Q: What does r2SCAN give for orthorhombic VTi$_2$HfSe$_8$ in Pmmm, No. 47?
A: The net magnetic moment μ is 0.1 μ_B/atom.

Q: What does PET-OMat-S (machine-learned potential) give for tetragonal CuRuWTi in P4mm, No. 99 (remark: without LO-TO splitting)?
A: The maximum zone-center phonon frequency (no LO-TO splitting) is 269 cm-1.